Calculated properties

With PBEsol on HSE06 geometries, we obtain for Fe<sub>Ga</sub>–Zn<sub>Ga</sub> in alpha-GaN (charge 0, spin 2, about C1 symmetry, nucleus: Ga with 4 N at 1.94 to 1.99 Å, 3.19 Å from the atom with the most spin) (remark: the isotropic part lacks core polarization) an isotropic hyperfine parameter a(⁶⁹Ga) of 11.2 MHz and an axial hyperfine coupling constant b of ⁶⁹Ga (with A∥ = a + 2b) of 0.82 MHz.